DFT results

α-cristobalite SiO2(101) with 4.9 single silanols per nm², band of the O-H stretch of weakly hydrogen-bonded OH bonded to Si (3 modes per cell) at the reacting site after the step O-H* + SiMe3Cl → O-SiMe2Cl* + CH4, 1.6 nm² cell by r2SCAN+rVV10 (remark: not checked against measurements; the product may have lower forms) -> integrated IR absorption intensity per cell, polarised along the surface normal 200 km/mol
clean Si(001)-(2×1) surface, band of the rock of SiH2 bonded to Cl and Si (mixed with the motion of the slab's own bonds; one mode per cell) at the reacting site after the step SiH3Cl(g) → SiH2Cl* + H* (at the two atoms of one dimer (bare Si and bare Si)), in-plane cell area of 2.4 nm² by r2SCAN+rVV10 (remark: not checked against measurements; this method's intensities are noisy on Si and Ge, and weak ones by twofold or more; the product may have lower forms) -> integrated IR absorption intensity per cell, polarised along the surface normal 1.7 km/mol
H-terminated Si₀.₅Ge₀.₅(100)-(2×1) (one H per dimer atom), band of the antisymmetric Mo-O stretch of O bonded to Mo (one mode per cell) at the reacting site after the step Si-H* + MoO2Cl2 → Si-MoO2Cl* + HCl, in-plane cell area of 1.2 nm² by GGA-PBEsol (remark: not checked against measurements; one random arrangement of the alloy; the product may have lower forms; rough, from few k-points) -> infrared band strength per cell, summed over the two in-plane axes 180 km/mol
hydroxylated m-HfO₂(1̄11) (2.3 terminal OH and 2.3 μ-OH per nm²), band of the bend of OH bonded to two Hf (the highest in wavenumber of 4 such; one mode per cell) at the reacting site after the step O-H* + Hf(OMe)4 → O-Hf(OMe)3* + MeOH, in-plane cell area of 1.3 nm² by rev-vdW-DF2 (remark: not checked against measurements; the product may have lower forms) -> integrated IR absorption intensity per cell, polarised along the surface normal 2.5 km/mol